monoclinic Na2LaBiSeS3 (Pm) by optB88-vdW → energy of mixing from Na2LaBiS4 and Na2LaBiSe4 in the P2/m structure 8.940 meV/atom